Relaxed structures from a DFT study of CH2CHCH adsorbed on Rh(100)

They can include metastable forms and reference structures, such as a clean host or a free molecule. Learned potentials proposed many of the starting structures, and made any amorphous part.

A slab (C3H4Rh80), relaxed in rev-vdW-DF2 with the first 48 atoms held:
87
Lattice="10.7803 0 0 0 10.7803 0 0 0 22.5" pbc="T T F"
Rh 0 0 6
Rh 2.695 0 6
Rh 5.39 0 6
Rh 8.085 0 6
Rh 0 2.695 6
Rh 2.695 2.695 6
Rh 5.39 2.695 6
Rh 8.085 2.695 6
Rh 0 5.39 6
Rh 2.695 5.39 6
Rh 5.39 5.39 6
Rh 8.085 5.39 6
Rh 0 8.085 6
Rh 2.695 8.085 6
Rh 5.39 8.085 6
Rh 8.085 8.085 6
Rh 1.347 1.347 7.906
Rh 4.043 1.347 7.906
Rh 6.738 1.347 7.906
Rh 9.433 1.347 7.906
Rh 1.347 4.043 7.906
Rh 4.043 4.043 7.906
Rh 6.738 4.043 7.906
Rh 9.433 4.043 7.906
Rh 1.347 6.738 7.906
Rh 4.043 6.738 7.906
Rh 6.738 6.738 7.906
Rh 9.433 6.738 7.906
Rh 1.347 9.433 7.906
Rh 4.043 9.433 7.906
Rh 6.738 9.433 7.906
Rh 9.433 9.433 7.906
Rh 0 0 9.811
Rh 2.695 0 9.811
Rh 5.39 0 9.811
Rh 8.085 0 9.811
Rh 0 2.695 9.811
Rh 2.695 2.695 9.811
Rh 5.39 2.695 9.811
Rh 8.085 2.695 9.811
Rh 0 5.39 9.811
Rh 2.695 5.39 9.811
Rh 5.39 5.39 9.811
Rh 8.085 5.39 9.811
Rh 0 8.085 9.811
Rh 2.695 8.085 9.811
Rh 5.39 8.085 9.811
Rh 8.085 8.085 9.811
Rh 1.354 1.345 11.721
Rh 6.731 1.343 11.72
Rh 4.043 1.352 11.735
Rh 9.433 1.355 11.736
Rh 1.344 4.041 11.742
Rh 4.042 4.04 11.741
Rh 6.742 4.036 11.735
Rh 9.431 4.055 11.741
Rh 1.339 6.726 11.742
Rh 4.044 6.738 11.731
Rh 6.751 6.728 11.735
Rh 9.433 6.749 11.738
Rh 1.349 9.431 11.728
Rh 4.043 9.432 11.725
Rh 6.736 9.433 11.725
Rh 9.434 9.441 11.731
Rh 0.005 0.004 13.547
Rh 8.079 0.005 13.549
Rh 5.384 5.39 13.548
Rh 0.003 8.104 13.547
Rh 8.078 8.111 13.549
Rh 2.692 0.002 13.552
Rh 5.393 0.001 13.553
Rh 2.687 2.687 13.555
Rh 5.406 2.687 13.556
Rh 8.102 2.705 13.65
Rh 10.768 2.702 13.636
Rh 2.709 5.39 13.551
Rh 8.027 5.426 13.609
Rh 2.699 8.091 13.552
Rh 5.392 8.088 13.554
Rh 0.052 5.431 13.671
C 9.439 3.254 15.08
C 9.511 4.702 15.289
H 8.524 5.258 15.488
C 10.661 5.399 15.785
H 9.458 2.591 15.963
H 0.713 4.816 16.191
H 10.525 6.397 16.209

A slab (C3H4Rh80), relaxed in rev-vdW-DF2 with the first 48 atoms held:
87
Lattice="10.7803 0 0 0 10.7803 0 0 0 22.5" pbc="T T F"
Rh 0 0 6
Rh 2.695 0 6
Rh 5.39 0 6
Rh 8.085 0 6
Rh 0 2.695 6
Rh 2.695 2.695 6
Rh 5.39 2.695 6
Rh 8.085 2.695 6
Rh 0 5.39 6
Rh 2.695 5.39 6
Rh 5.39 5.39 6
Rh 8.085 5.39 6
Rh 0 8.085 6
Rh 2.695 8.085 6
Rh 5.39 8.085 6
Rh 8.085 8.085 6
Rh 1.347 1.347 7.906
Rh 4.043 1.347 7.906
Rh 6.738 1.347 7.906
Rh 9.433 1.347 7.906
Rh 1.347 4.043 7.906
Rh 4.043 4.043 7.906
Rh 6.738 4.043 7.906
Rh 9.433 4.043 7.906
Rh 1.347 6.738 7.906
Rh 4.043 6.738 7.906
Rh 6.738 6.738 7.906
Rh 9.433 6.738 7.906
Rh 1.347 9.433 7.906
Rh 4.043 9.433 7.906
Rh 6.738 9.433 7.906
Rh 9.433 9.433 7.906
Rh 0 0 9.811
Rh 2.695 0 9.811
Rh 5.39 0 9.811
Rh 8.085 0 9.811
Rh 0 2.695 9.811
Rh 2.695 2.695 9.811
Rh 5.39 2.695 9.811
Rh 8.085 2.695 9.811
Rh 0 5.39 9.811
Rh 2.695 5.39 9.811
Rh 5.39 5.39 9.811
Rh 8.085 5.39 9.811
Rh 0 8.085 9.811
Rh 2.695 8.085 9.811
Rh 5.39 8.085 9.811
Rh 8.085 8.085 9.811
Rh 1.345 1.34 11.736
Rh 4.042 1.346 11.731
Rh 6.747 1.335 11.735
Rh 9.438 1.35 11.73
Rh 1.349 4.045 11.725
Rh 4.041 4.043 11.726
Rh 6.731 4.04 11.721
Rh 9.432 4.043 11.725
Rh 4.038 6.743 11.737
Rh 6.735 6.738 11.726
Rh 9.428 6.731 11.735
Rh 1.335 6.755 11.744
Rh 1.348 9.435 11.736
Rh 4.045 9.431 11.738
Rh 6.743 9.431 11.74
Rh 9.433 9.43 11.749
Rh 0.002 2.708 13.544
Rh 8.08 2.712 13.542
Rh 0.005 5.368 13.545
Rh 8.072 5.374 13.541
Rh 0.013 0.013 13.615
Rh 2.699 0.004 13.554
Rh 5.381 0.002 13.552
Rh 8.044 0.029 13.605
Rh 2.693 2.698 13.553
Rh 5.39 2.696 13.553
Rh 2.693 5.389 13.554
Rh 5.388 5.389 13.552
Rh 2.703 8.087 13.559
Rh 5.404 8.081 13.559
Rh 8.071 8.059 13.644
Rh 0.035 8.065 13.667
C 9.373 8.02 15.177
C 9.658 10.534 15.37
H 8.511 10.628 15.439
C 10.097 9.17 15.61
H 9.392 7.121 15.81
H 10.074 0.527 16.03
H 0.11 9.035 16.357

A slab (C3H4Rh80), relaxed in rev-vdW-DF2 with the first 48 atoms held:
87
Lattice="10.7803 0 0 0 10.7803 0 0 0 22.5" pbc="T T F"
Rh 0 0 6
Rh 2.695 0 6
Rh 5.39 0 6
Rh 8.085 0 6
Rh 0 2.695 6
Rh 2.695 2.695 6
Rh 5.39 2.695 6
Rh 8.085 2.695 6
Rh 0 5.39 6
Rh 2.695 5.39 6
Rh 5.39 5.39 6
Rh 8.085 5.39 6
Rh 0 8.085 6
Rh 2.695 8.085 6
Rh 5.39 8.085 6
Rh 8.085 8.085 6
Rh 1.347 1.347 7.906
Rh 4.043 1.347 7.906
Rh 6.738 1.347 7.906
Rh 9.433 1.347 7.906
Rh 1.347 4.043 7.906
Rh 4.043 4.043 7.906
Rh 6.738 4.043 7.906
Rh 9.433 4.043 7.906
Rh 1.347 6.738 7.906
Rh 4.043 6.738 7.906
Rh 6.738 6.738 7.906
Rh 9.433 6.738 7.906
Rh 1.347 9.433 7.906
Rh 4.043 9.433 7.906
Rh 6.738 9.433 7.906
Rh 9.433 9.433 7.906
Rh 0 0 9.811
Rh 2.695 0 9.811
Rh 5.39 0 9.811
Rh 8.085 0 9.811
Rh 0 2.695 9.811
Rh 2.695 2.695 9.811
Rh 5.39 2.695 9.811
Rh 8.085 2.695 9.811
Rh 0 5.39 9.811
Rh 2.695 5.39 9.811
Rh 5.39 5.39 9.811
Rh 8.085 5.39 9.811
Rh 0 8.085 9.811
Rh 2.695 8.085 9.811
Rh 5.39 8.085 9.811
Rh 8.085 8.085 9.811
Rh 1.35 1.345 11.738
Rh 4.048 1.346 11.74
Rh 6.737 1.345 11.749
Rh 9.433 1.349 11.736
Rh 1.347 4.041 11.731
Rh 4.052 4.03 11.735
Rh 6.743 4.045 11.731
Rh 9.431 4.035 11.736
Rh 1.346 6.739 11.726
Rh 4.036 6.735 11.721
Rh 6.737 6.738 11.725
Rh 9.435 6.74 11.725
Rh 1.343 9.438 11.737
Rh 4.04 9.433 11.726
Rh 6.733 9.426 11.735
Rh 9.42 9.45 11.744
Rh 5.385 5.407 13.542
Rh 8.087 5.403 13.544
Rh 5.377 8.069 13.54
Rh 8.09 8.063 13.545
Rh 0.008 0.002 13.559
Rh 0.004 2.699 13.554
Rh 2.686 2.697 13.552
Rh 5.349 2.724 13.605
Rh 8.097 2.707 13.615
Rh 2.695 5.391 13.553
Rh 10.778 5.393 13.553
Rh 2.693 8.084 13.552
Rh 10.778 8.084 13.554
Rh 2.708 10.776 13.559
Rh 5.376 10.753 13.644
Rh 8.12 10.759 13.667
C 6.676 10.709 15.177
C 6.968 2.443 15.373
H 5.821 2.539 15.442
C 7.403 1.076 15.611
H 6.694 9.809 15.808
H 7.387 3.214 16.033
H 8.196 0.939 16.357

A slab (C3H4Rh80), relaxed in rev-vdW-DF2 with the first 48 atoms held:
87
Lattice="10.7803 0 0 0 10.7803 0 0 0 22.5" pbc="T T F"
Rh 0 0 6
Rh 2.695 0 6
Rh 5.39 0 6
Rh 8.085 0 6
Rh 0 2.695 6
Rh 2.695 2.695 6
Rh 5.39 2.695 6
Rh 8.085 2.695 6
Rh 0 5.39 6
Rh 2.695 5.39 6
Rh 5.39 5.39 6
Rh 8.085 5.39 6
Rh 0 8.085 6
Rh 2.695 8.085 6
Rh 5.39 8.085 6
Rh 8.085 8.085 6
Rh 1.347 1.347 7.906
Rh 4.043 1.347 7.906
Rh 6.738 1.347 7.906
Rh 9.433 1.347 7.906
Rh 1.347 4.043 7.906
Rh 4.043 4.043 7.906
Rh 6.738 4.043 7.906
Rh 9.433 4.043 7.906
Rh 1.347 6.738 7.906
Rh 4.043 6.738 7.906
Rh 6.738 6.738 7.906
Rh 9.433 6.738 7.906
Rh 1.347 9.433 7.906
Rh 4.043 9.433 7.906
Rh 6.738 9.433 7.906
Rh 9.433 9.433 7.906
Rh 0 0 9.811
Rh 2.695 0 9.811
Rh 5.39 0 9.811
Rh 8.085 0 9.811
Rh 0 2.695 9.811
Rh 2.695 2.695 9.811
Rh 5.39 2.695 9.811
Rh 8.085 2.695 9.811
Rh 0 5.39 9.811
Rh 2.695 5.39 9.811
Rh 5.39 5.39 9.811
Rh 8.085 5.39 9.811
Rh 0 8.085 9.811
Rh 2.695 8.085 9.811
Rh 5.39 8.085 9.811
Rh 8.085 8.085 9.811
Rh 1.347 1.347 11.725
Rh 4.047 1.347 11.735
Rh 6.736 1.348 11.741
Rh 9.433 1.346 11.731
Rh 1.346 4.041 11.728
Rh 4.04 4.036 11.721
Rh 6.736 4.046 11.742
Rh 9.421 4.051 11.742
Rh 1.355 6.737 11.731
Rh 4.05 6.738 11.736
Rh 6.75 6.74 11.741
Rh 9.444 6.737 11.738
Rh 1.348 9.434 11.725
Rh 4.038 9.44 11.72
Rh 6.731 9.429 11.735
Rh 9.422 9.42 11.735
Rh 8.085 0.006 13.548
Rh 0.019 5.387 13.547
Rh 2.699 5.385 13.547
Rh 0.025 8.092 13.548
Rh 2.7 8.091 13.549
Rh 0.005 2.691 13.552
Rh 2.697 2.698 13.552
Rh 5.382 2.703 13.555
Rh 8.085 2.681 13.551
Rh 5.397 5.403 13.635
Rh 5.4 8.068 13.65
Rh 8.121 8.144 13.608
Rh 0.003 10.778 13.554
Rh 2.696 10.778 13.553
Rh 5.383 10.764 13.556
Rh 8.126 5.338 13.671
C 5.951 6.732 15.079
C 7.399 6.662 15.287
H 7.954 7.651 15.488
C 8.097 5.514 15.785
H 5.287 6.711 15.963
H 7.516 4.681 16.191
H 9.095 5.65 16.209
